DFT results

Within PBE, CdAs (0 0 1) in Pbca (8.2 Å film) is found to have a valence band maximum below the vacuum level of 4.54 eV.